Calculated properties

r2SCAN+D4 run on PH2Cl in Cmc2_1 finished: enthalpy of formation = -0.3 eV/atom
HSE06+D3 run on Fe(OH)Cl2·H2O in P1 finished: magnetic moment = 0.0 Bohr magnetons per atom
r2SCAN+U run on VP2O7 in C2/c finished: density ρ = 3.09 g/cc, energy above the lowest-energy combination of other phases = 20 meV atom⁻¹
r²SCAN run on Cu2GdCs3S4 in R-3m finished: magnetic moment = 0.0 Bohr magnetons per atom